{"formula": "In2GaAlAs4", "sg": "P3m1", "xc": "PBE", "bulk modulus [GPa]": 55}